[Ru(C₂H₅O₇P₂)(H₂O)₄] in water (octahedral, doublet, ligand bound by 2 phosphoryl O, protonated at alcohol O and phosphoryl O; ligand, in any protonation state: 1-hydroxyethane-1,1-diphosphonate) was studied in B3LYP-D4/C-PCM with no outer waters, where its O-H bond distance (most positive H) equals 0.973 Å, its zero-point energy (ZPE) equals 524.6 kJ/mol and its co-ordination number of the ruthenium centre equals 6.
Within B3LYP-D4/C-PCM with no outer waters, aqueous [Bi(C2H8N2)(H2O)5]³⁺ (distorted pentagonal bipyramidal, singlet, ligand bound by 2 amine N; ligand, in any protonation state: ethylenediamine) is found to have an O-H bond distance (most positive H) of 0.973 Å, a zero-point energy (ZPE) of 619.9 kJ/mol and a co-ordination number of the bismuth centre of 7.
Within B3LYP-D4/C-PCM with no outer waters, [InCl₂(H₂O)₄]+ in water (S = 0 state in an octahedral environment) is found to have an O-H bond distance (most positive H) of 0.973 Å, a zero-point energy (ZPE) of 262.9 kJ/mol and a co-ordination number of the indium centre of 6.
Within B3LYP-D4/C-PCM with no outer waters, the dication [In(CH₃N₅)(OH)(H₂O)₄]²⁺ in water (octahedral, singlet, ligand bound by 1 ring N, protonated at ring N; ligand, in any protonation state: 5-aminotetrazolate) is found to have an O-H bond distance (most positive H) of 0.974 Å, a zero-point energy (ZPE) of 463.8 kJ/mol and a co-ordination number of the indium centre of 6.
Within B3LYP-D4/C-PCM with no outer waters, the dication [In(C₃H₅O₃)(H₂O)₄]²⁺ in water (octahedral, singlet, ligand bound by 1 alcohol OH and 1 carboxyl O, protonated at coordinated alcohol O; ligand, in any protonation state: L-lactate) is found to have an O-H bond distance (most positive H) of 0.974 Å, a zero-point energy (ZPE) of 482.1 kJ/mol and a co-ordination number of the indium centre of 6.
[CoCl(OH)(H₂O)₃] in water (trigonal bipyramidal, quartet) was studied in B3LYP-D4/C-PCM with no outer waters, where its O-H bond distance (most positive H) equals 0.971 Å, its zero-point energy (ZPE) equals 226.1 kJ/mol and its co-ordination number of the cobalt centre equals 5.
Within B3LYP-D4/C-PCM with no outer waters, [NbOF₄(OH)]²⁻(aq) (S = 0 state in an octahedral environment) is found to have an O-H bond distance (most positive H) of 0.969 Å, a zero-point energy (ZPE) of 59.3 kJ/mol and a co-ordination number of the niobium centre of 6.
Within B3LYP-D4/C-PCM with no outer waters, WO₂F₃(H₂O)⁻ (aq) (geometry: distorted octahedral, multiplicity: 1) is found to have an O-H bond distance (most positive H) of 0.971 Å, a zero-point energy (ZPE) of 96.0 kJ/mol and a co-ordination number of the tungsten centre of 6.
Within B3LYP-D4/C-PCM with no outer waters, aqueous [Zr(C6H5O7)(OH)(H2O)4] (square antiprismatic, singlet, ligand bound by 1 alcohol O and 2 carboxyl O, protonated at carboxyl O; ligand, in any protonation state: citrate) is found to have an O-H bond distance (most positive H) of 0.971 Å, a zero-point energy (ZPE) of 605.5 kJ/mol and a co-ordination number of the zirconium centre of 8.
[Sn(C₅H₇O₂)(H₂O)₂]+ in water (distorted seesaw, singlet, ligand bound by 2 carbonyl O; ligand, in any protonation state: acetylacetonate) was studied in B3LYP-D4/C-PCM with no outer waters, where its O-H bond distance (most positive H) equals 0.972 Å, its zero-point energy (ZPE) equals 416.4 kJ/mol and its co-ordination number of the tin centre equals 4.
Within B3LYP-D4/C-PCM with no outer waters, aqueous [Ni(CN)(H2O)5]⁺ (octahedral, triplet, ligand bound by 1 C; ligand, in any protonation state: cyanide) is found to have an O-H bond distance (most positive H) of 0.971 Å, a zero-point energy (ZPE) of 342.7 kJ/mol and a co-ordination number of the nickel centre of 6.
[Cu(C₆H₅O₂)(H₂O)₃]+ in water (square pyramidal, doublet, ligand bound by 1 phenolic O and 1 phenolic OH, protonated at coordinated phenolic O; ligand, in any protonation state: catecholate) was studied in B3LYP-D4/C-PCM with no outer waters, where its O-H bond distance (most positive H) equals 0.972 Å, its zero-point energy (ZPE) equals 450.3 kJ/mol and its co-ordination number of the copper centre equals 5.